| crystal | case | theory | remark | C 1s core-electron binding energy (CEBE) from the adsorbate-free substrate's vacuum level on a scale anchored to one measured line [eV] |
|---|---|---|---|---|
| amorphous SiO2 surface at a coverage of 4.1 OH per nm² | C atom (in C3H10N, which has no bond to the surface; bonded to 2 H, N and C) of reacted HNEtMe (turned into C3H10N (with H from the slab, with no bond to the surface)), coverage 0.69 per nm² | HSE06 ΔSCF on r²SCAN+rVV10 geometries | its lab check passed, but had no case like this; one small patch, and a learned potential made the glass; the surface is metastable, as it has a lower form; other products may be lower | 292.15 |